Computed values

| Formula | System | Theory | Remark | XPS chemical shift of Zn 2p3/2 from the substrate component [eV] |
|---|---|---|---|---|
| bare non-crystalline InGaZnO₄ | surface Zn atom (bonded to 3 O, and to O of the adsorbate; 1.5 Å below the adsorbate-free surface's top heavy atom) beside intact adsorbed AlMe2(OiPr), surface coverage 0.86 nm⁻² | PBEsol ΔSCF on r2SCAN+rVV10 geometries | its lab check passed, but had no case like this; one small patch, and a learned potential made the glass | 0.10 |